Calculated properties

RPBE//r2SCAN+rVV10 predicts that the reaction N(surface) + 3/2 F2(g) → 3 F(surface) + 1/2 N2(g) on AlN(10-10), with one F on each top Al and one H on each top N, after replacing 4.3 N per nm² by 3 F each (0.93 nm² cell) (remark: not checked against measurements; a rebuilt layer, which a real surface needn't reach) has an avg. reaction energy, zero to current coverage of -9.42 eV.

r2SCAN+rVV10//PBE0-D3(BJ) gives the gas-phase reaction Al(N(CH3)2)2(MeCp) → AlH(N(CH3)2)(MeCp) + CH3NCH2 (remark: the same calculation in ωB97M-V missed its lab check on main-group barriers) a transition-state enthalpy relative to reactants at 298 K, one step of 162.1 kJ/mol.

optB88-vdW//r2SCAN+rVV10 predicts that the reaction O-H* + Hf(NMe2)4 → O-Hf(NMe2)3* + HNMe2 (Hf(NMe2)4 = tetrakis(dimethylamido)hafnium) at a full inhibitor layer of aniline (bound by aniline + OH* → C6H6N* + H2O; 4.2 per nm²), less one molecule per cell, on amorphous HfO2 with 6.7 OH per nm² (1.19 nm² cell) (remark: not checked against measurements; a surface atom is drawn up, over an unknown barrier; an unconfirmed saddle; one patch of a glass that a learned potential made) has an E_TS − E(separated reactants) of -0.07 eV, an E_a from the adsorbed state of 1.09 eV and a ΔE_TS = E_TS(with inhibitor) − E_TS(without inhibitor), best site on each surface of 1.94 eV.

harmonic transition-state theory on rev-vdW-DF2 predicts that the dissociation of adsorbed CCCHO into adsorbed CCCO and H on Cu(111) (remark: this method missed its lab check on barriers) has a log10 of the rate constant of the forward reaction in s⁻¹ at 200 °C of 2.8, a log10 of the rate constant of the forward reaction in s⁻¹ at 300 °C of 4.6, a log10 of the rate constant of the forward reaction in s⁻¹ at 400 °C of 5.9 and a log10 of the backward rate constant in site⁻¹ s⁻¹ at 300 °C and unit coverages of 5.8.

r2SCAN+rVV10 gives polar orthorhombic ZrO2 (space group Pca2_1) with 3.12% of the cations replaced by Ta and 1.56% of the anions replaced by N (σ = 0, Zr31TaO63N SQS (one configuration), homogeneous P reversal through P4_2/nmc) (remark: this method missed its lab check; real films switch at far lower fields) a homogeneous-switching coercive field from the path's steepest slope, forward of 10.4 MV/cm and an intrinsic switching field from the maximum slope of the energy path, backward of 11.1 MV/cm.

DFT-r2SCAN predicts that Ni solute at the Σ5(310)[001] STGB in fcc Rh (Rh-site substitution, d = 2.9 Å from the GB plane, GB area per solute 0.91 nm²) (remark: this method missed its lab check) has an E_seg relative to a substitutional site in bulk Rh (negative if bound) of -0.05 eV.

DFT-r2SCAN predicts that the nitrogen interstitial in corundum-type gallium oxide has a nearest-neighbor N-O distance (charge state +5) of 1.27 Å, a nearest-neighbor N-O distance (charge state +3) of 1.43 Å, a nearest-neighbor N-O distance (charge state +1) of 1.28 Å, a nearest-neighbor N-O distance (charge state 0) of 1.33 Å and a nearest-neighbor N-O distance (charge state -1) of 1.43 Å.

scalar-relativistic r2SCAN gives an isolated neutral Cd–Tl atom pair (lowest-energy electronic state found) an E(next) − E(lowest) for the electron configurations found at R = 1.6 Å of 0.18 eV, an E(next) − E(lowest) for the electron configurations found at R = 1.8 Å of 0.78 eV, an E(next) − E(lowest) for the electron configurations found at R = 2.4 Å of 0.91 eV, an E(next) − E(lowest) for the electron configurations found at R = 2.6 Å of 0.65 eV and an E(next) − E(lowest) for the electron configurations found at R = 2.8 Å of 0.44 eV.

optB88-vdW//rev-vdW-DF2 gives the reaction Si(CH3)3(OH)* → Si(CH3)2(OH)* + CH3* on Ru(0001) (remark: not checked against measurements) a reaction energy relative to isolated adsorbed species, without coadsorbate interactions of -0.59 eV.

ωB97M-V//ωB97X-D3(BJ) gives gaseous RuS3 (name: ruthenium trisulfide) (remark: not checked against measurements; the double hybrid and the other functionals disagree) an adiabatic electron affinity of 3.12 eV.

harmonic transition-state theory on r2SCAN+rVV10//rev-vdW-DF2 gives the reaction CHCHO* → C2H2* + O* on Ni(111) (remark: the same calculation in rev-vdW-DF2 missed its lab check on barriers) a log10 of the rate constant of the forward reaction in s⁻¹ at 200 °C of 2.8, a log10 of the rate constant of the forward reaction in s⁻¹ at 300 °C of 4.5, a log10 of the rate constant of the forward reaction in s⁻¹ at 400 °C of 5.7 and a log10 of the backward rate constant in site⁻¹ s⁻¹ at 300 °C and unit coverages of -1.5.

LC-ωPBE + transition-state theory with a kT/h prefactor predicts that a C dangling bond (backed by three Si) near the interface of SiO2 on the polar faces of 4H-SiC (model 4) (0.8 Å into the 4H-SiC from interface 2, the C face, (000-1), of 4H-SiC against SiO2, total charge 0, reaction: C• + H2 → C-H + H) (remark: one path at one site in one model; the same calculation in HSE06 missed its lab check) has a log₁₀ of the forward reaction rate (s⁻¹) including zero-point energy at 125 °C of 8.6, a log₁₀ of the forward reaction rate (s⁻¹) including zero-point energy at 400 °C of 10.6, a log10 of the ZPE-corrected reverse rate constant in s⁻¹ at 125 °C of 7.3 and a log10 of the ZPE-corrected reverse rate constant in s⁻¹ at 400 °C of 9.9.

DFT-r2SCAN gives a Zn atom (neighbours O at 1.87, 1.93, 2.04 and 2.14 Å; nearest metal Ga at 2.83 Å; 2.54 Å from the defect) at an O vacancy (charge +2; the missing O was bonded to 1 Ga and 2 Zn; nearest metals Zn at 2.1 Å, Ga at 2.5 Å, Zn at 2.5 Å, Ga at 2.6 Å and Ga at 3.7 Å) in amorphous gallium zinc oxide with an atomic Ga:Zn ratio of 1:2 (remark: not checked against measurements; a learned potential made the glass; without the cell's charged background, about 0.2 eV higher per unit of positive charge; with the core hole its sign may differ) an initial-state Zn 1s core-level shift (CLS) from the mean Zn binding energy in the defect-free film of 0.51 eV and a Zn 1s binding energy shift in the initial-state approximation, relative to the same atom without the defect of 0.58 eV.

transition-state theory on r2SCAN+rVV10 gives the reaction [S]* + HfCl4 → Cl* + [S]HfCl3* at a full inhibitor layer of 1,2-ethanedithiol (bound by ethanedithiol → C2H4* + 2 S* + H2; 2.0 per nm²) on bare (110) face of tungsten (lateral cell area 1.48 nm², under 10 Pa of gas) (remark: not checked against measurements; the product can fall back, so it assumes a further step that takes 1 s; with estimated vibrations) a log10 of the site-normalised net rate (s⁻¹) at 150 °C, parallel reactions not considered of -1.1, a log10 of the site-normalised net rate (s⁻¹) at 250 °C, parallel reactions not considered of -3.5 and a log10 of the site-normalised net rate (s⁻¹) at 350 °C, parallel reactions not considered of -5.2.

harmonic transition-state theory on RPBE//rev-vdW-DF2 predicts that F atom transfer from adsorbed SiFI to the Si-terminated NbSi2(10-12) surface, leaving SiI* (remark: a pose with a barely broken bond is lower; the surface itself rearranges) has a log10 of the backward rate constant in site⁻¹ s⁻¹ at 300 °C and unit coverages of 5.4.

rev-vdW-DF2 predicts that adsorbed CCHCHCHC on Al/Ir-terminated IrAl(110) has a net Bader charge of the adsorbate of -1.12 e, an adsorption-induced work function shift Δφ for a surface area of 1.02 nm² per adsorbate of -0.73 eV and an ω_max of the adsorbate (harmonic) of 3071 1/cm.